The (100) face of Li2TeO4 (P4122) was studied in HSE06, as a correction to r2SCAN+rVV10, where its ionisation energy by HSE06 equals 7.66 eV and its electron affinity by HSE06 at the most stable face equals 3.19 eV.
Within r²SCAN, ScFeCo (Imma) is found to have a bulk modulus of 130 GPa.